RPBE on r2SCAN geometries run on an extra K atom in amorphous Mo2C, relaxed from the largest voids, mean over sites (remark: the same calculation in r2SCAN missed its lab check; a learned potential made the glass; single hops understate the barrier to diffusion) finished: lowest hopping barrier (single jump) = 3.91 eV, solution energy at the saddle point of the lowest-barrier hop, relative to bulk K = 8.45 eV
HSE06 on r2SCAN+rVV10 geometries run on polar orthorhombic (Pca21) Hf0.5Zr0.5O2 with Zn on 3.12% of the cation sites and compensating vacancies on 1.56% of the O sites, (001) film at -2% biaxial strain, one quasi-random Zr16Hf15ZnO63 cell, uniform polarization reversal through the tetragonal structure finished: calculated bandgap (at the transition state) = 5.43 eV
r²SCAN run on amorphous In-Zn-O with In:Zn = 5:1, O atom (bonded to 2 In and 1 Zn; to 3 In and 1 Zn without the defect; 2.75 Å from the defect) at an O vacancy (charge +2; the missing O was bonded to 3 In; nearest metals In at 2.3 Å, In at 2.4 Å, In at 2.4 Å, In at 3.2 Å and In at 3.5 Å) (remark: not checked against measurements; a learned potential made the glass; without the cell's charged background, about 0.2 eV higher per unit of positive charge; with the core hole its sign may differ) finished: ΔEB(O 1s, initial state) with respect to the pristine-film O average = 0.05 eV, ΔEB(O 1s, initial state) with respect to the same site in the defect-free cell = 0.23 eV
rev-vdW-DF2 run on the reaction Ru(cymene)(tmm)* → Ru(cymene)* + tmm* on Ru(0001) precovered with 3.8 NH per nm², 1.59 nm² cell, cymene: p-cymene, tmm: trimethylenemethane (remark: this method missed its lab check on clean surfaces' barriers; the path may rise further; only an estimate, as no saddle converged) finished: activation energy (Ea) relative to the adsorbed reactant state = 1.37 eV, apparent activation barrier, referenced to the gas-phase reactant = 0.40 eV
r2SCAN+rVV10//rev-vdW-DF2 run on the reaction AlI3* → AlI2* + I* on Al/Rh-terminated RhAl(110) precovered with 3.0 PF3 per nm², 1.01 nm² cell (remark: the same calculation in rev-vdW-DF2 missed its lab check on clean surfaces' barriers; a bond is so stretched that an adsorbate may be little more than its pieces; an adsorbed state may be short-lived; it may split as it lands; the layer rearranges into a higher form than its reference, and a lower one may exist; no saddle, as the path falls straight to the products) finished: E_max(proposed path) − E(adsorbed reactant) = 0.19 eV
r²SCAN run on amorphous In-Ga-Zn oxide (In:Ga:Zn = 1:1:2), O atom (bonded to 2 In and 1 Ga; 3.63 Å from the defect) at interstitial H (charge -1; as a hydroxyl; nearest metals Ga at 2.3 Å, Zn at 2.5 Å, Ga at 2.5 Å, Ga at 2.8 Å and Zn at 3.0 Å) (remark: such values missed their lab check; a learned potential made the glass; metals trap two of the electrons, and in HSE06 such forms are almost never as stable as charge +1; includes a lasting rearrangement of the glass) finished: ¹⁷O quadrupolar coupling constant C_Q = 5.61 MHz, ηQ = 0.58
HSE06 run on interstitial O near the interface of amorphous HfO2 on amorphous Al2O3, 3.2 Å into the amorphous HfO2 from interface 2, bonded to 1 Al + 1 Hf + 1 O at charge +2, bonded to 1 Al + 2 Hf at charge -2 (remark: one site in one model; this method missed its lab check) finished: 17O isotropic hyperfine interaction at the main spin-bearing atom, charge state -1 = -47.2 MHz
r²SCAN run on wurtzite gallium mononitride (P6_3mc), Mg_{Ga}-V_{Ga}, net spin 2 μB at charge -2 and 1 μB at charge -3 (remark: the pair isn't bound at some charges; such values missed their lab check) finished: reorganization energy in charge state -2, from the optimized geometry of charge state -3 = 0.36 eV, S (q = -2, from the q = -3 geometry) = 8.3, effective vibrational energy ħΩ of the charge -2 state along the -2/-3 configuration coordinate = 33 meV, reorganization energy in charge state -3, from the optimized geometry of charge state -2 = 0.49 eV, S (q = -3, from the q = -2 geometry) = 11, effective vibrational energy ħΩ of the charge -3 state along the -2/-3 configuration coordinate = 38 meV
r2SCAN + T-matrix run on 4H-carborundum, Cu_{i} center, 4H polytype, charge +1 (remark: not checked against measurements; the defect's scattering is probably a little low; a charged defect's resonance can depend on the cell's size) finished: lowest frequency of resonant phonon scattering, identified from phase shifts, sharp or broad = 4.8 THz
harmonic transition-state theory on RPBE//rev-vdW-DF2 run on the reaction Ir(acac)(CO)* → Ir(acac)* + CO* on Ir(100), acac: acetylacetonate finished: log10 of the rate constant of the forward reaction in s⁻¹ at 200 °C = 8.9, log10 of the rate constant of the forward reaction in s⁻¹ at 300 °C = 9.6, log10 of the rate constant of the forward reaction in s⁻¹ at 400 °C = 10.1, log10 of the reverse rate coefficient in s⁻¹ per surface site at 300 °C, for unit coverages of the reacting species = 8.0
r2SCAN on HSE06 geometries run on cubic yttrium sesquioxide (Ia-3), F_{O}-F_{O}, charge +1, spin 1/2, about C1 symmetry, nucleus: Y with 6 O at 2.28 to 2.33 Å, 3.89 Å from the atom with the most spin (remark: hardly checked against measurements for such a metal; this charge is never the stable one; the orbital term is left out, and may be large; the isotropic part lacks core polarization) finished: A_iso(⁸⁹Y) = -17.6 MHz, anisotropic ⁸⁹Y hyperfine parameter b (A∥ = a + 2b) = -1.10 MHz
r2SCAN on HSE06 geometries run on monoclinic hafnium(IV) oxide (P2_1/c), Sc_{Hf}-Cu_{i}, charge +1, spin 1/2, about C1 symmetry, nucleus: Sc with 7 O at 2.05 to 2.33 Å and 1 Cu at 2.51 Å, part of the defect, 2.51 Å from the atom with the most spin (remark: transition-metal guests' couplings missed their lab check) finished: a_iso(⁴⁵Sc) = -5.84 MHz, anisotropic hyperfine constant b of ⁴⁵Sc (A∥ = a + 2b) = 0.24 MHz
LAK on r2SCAN geometries run on amorphous indium gallium zinc oxide with an atomic ratio of In:Ga:Zn = 1:4:1, Zn atom (bonded to 4 O at 1.97 to 2.07 Å), defect-free, quenched sample 3 (remark: such values missed their lab check; a learned potential made the glass) finished: ⁶⁷Zn quadrupole coupling constant (C_Q) = -11.1 MHz
r²SCAN run on amorphous Ga-Zn-O with Ga:Zn = 1:5, O atom (bonded to 2 Ga and 2 Zn; 3.45 Å from the defect) at interstitial H (charge -1; as H on metal; nearest metals Zn at 1.7 Å, Zn at 1.8 Å, Zn at 2.9 Å, Zn at 3.0 Å and Ga at 3.1 Å) (remark: such values missed their lab check; a learned potential made the glass; usually not the lowest form at this charge) finished: ¹⁷O quadrupolar coupling constant C_Q = 4.03 MHz, ηQ = 0.68
ωB97M-V/C-PCM//B3LYP-D4 run on aqueous cleavage of the Si-O bond of SiF-O at a corner of the cage Si4O6, whose other corners bear H (a cluster model of SiO2) by water (helped by H3PO4), 3 further explicit waters, etchant at 1 mol/L, associative path (remark: this method missed its lab check) finished: relative Gibbs energy of the post-reaction complex (25 °C, separated reactants as zero) = -60.3 kJ/mol
r2SCAN+rVV10 run on a shorted capacitor of wurtzite AlN (0001) between Pt(111) electrodes, 8 cation planes thick, fcc Pt strained to fit the film, single domain, with 1/3 F added for each outermost cation at its top interface (remark: not checked against measurements; an electrode reconstructed; an interface reacted) finished: ferroelectric modulation of the two-interface mean electron barrier (P↑ minus P↓) = -0.14 eV, energy difference between polarization states (up minus down) = -0.28 J/m², top-contact voltage for zero energy difference between opposite polarizations, to linear order = 0.10 V